ωB97X-V predicts that the product complex of the gas-phase protonolysis Co(CH2CHCH2)(CO)3 + CH3CH(CH3)OH → Co(CH3CH(CH3)O)(CO)3 + CH3CHCH2 (spin singlet) has a Hirshfeld charge of the first reactant fragment of 0.21 e.